DFT results

A (110) thin film of gallium nitride (GaN) (about 11 Å thick, with B for the outermost Ga) was studied in PBE0@PBE, where its IP equals 7.48 eV.

A 2D slab of bismuth sulfide (Bi2S3) (R-3m) (3 layers) was studied in PET-OMat-S+D3(BJ) (machine-learned potential), where its cleavage energy equals 0.33 J/m^2.

The (010) surface of TaVO5 (P21/m) (7.5 Å film) was studied in r²SCAN, where its EA equals 4.95 eV.

Within GGA-PBEsol, the (100) surface of Al3PSb2 (Imm2) (8.4 Å film) is found to have a γ_surf of 0.67 J/m^2.

Within GGA-PBEsol, HfSiC2 (P3m1) is found to have an average volume per atom of 13.0 A^3/atom.

barium zirconium titanium oxide (Ba2ZrTiO6) (Fm-3m) was studied in PET-OMAD-S (machine-learned potential), where its bulk modulus equals 160 GPa.

Within PBE+D3(BJ), sodium lithium niobium bromide (NaLiNb2Br12) (Pc) is found to have a lowest zone-centre optic mode frequency (negative when imaginary) of 18.88 1/cm.

Within rev-vdW-DF2, a sheet of 3R-MoSe2 (R3m) (1 layer) is found to have a hole conductivity effective mass (directional harmonic mean) of 0.661 m₀.